Calculated properties

| Formula | Space group | System | Method | Result |
|---|---|---|---|---|
| HgPd$_8$K$_3$ | P6$_3$/mmc, #194 | - | r2SCAN | volume 20 Å³ per atom |
| Al$_3$Pt$_4$Ir$_4$Sc$_7$CsTe$_2$ | Pmmm, #47 | - | r2SCAN | shear modulus 40 GPa; Young's modulus 100 GPa |
| RaCl$_2$ | Pnma, #62 | - | r2SCAN+rVV10 | formation energy -3.0 eV per atom |
| Be$_4$ON$_2$ | Fd$\bar{3}$m, #227 | - | r2SCAN+rVV10 | density 2.75 g/cm³; energy above competing phases 194 meV/atom; cohesive energy 5.57 eV/atom |
| Pb$_6$Hf$_{15}$C$_{10}$ | C2/m, #12 | (001) facet | r2SCAN | adsorption energy of whole H2O in r2SCAN -0.10 eV |
| Ga$_2$CoMg$_2$ | I4/mmm, #139 | - | r2SCAN | magnetic moment 0.2 μB per atom |
| V$_3$CaO$_6$ | P4$_2$/nmc, #137 | - | r2SCAN | magnetic moment 0.5 μB per atom |
| Be$_{10}$Se$_{11}$ | C2/m, #12 | - | r2SCAN+rVV10 | density 4.27 g/cm³; energy above competing phases 46 meV/atom; cohesive energy 4.11 eV/atom |